First-principles data

- RbCrV2O7 (P2/c): r2SCAN+U (remark: without LO-TO splitting) highest-frequency Γ mode without LO–TO splitting 1043 cm-1
- CdSnAsP (Cc): r2SCAN+rVV10 (remark: without LO-TO splitting) highest-frequency Γ mode without LO–TO splitting 335 cm-1
- wadeite-type TiRb₂Si₃O₉: DFT-r2SCAN (remark: without LO-TO splitting) highest-frequency Γ mode without LO–TO splitting 1168 cm-1
- PdYF₆ (P1̄, triclinic): DFT-r2SCAN (remark: without LO-TO splitting) highest-frequency Γ mode without LO–TO splitting 583 cm-1